Calculated properties

When TiTa8AlC6 (P-6m2) (-1% uniaxial strain along [11-20]) is calculated with PET-OMat-S (machine-learned potential), the volume is 13 Å3/atom.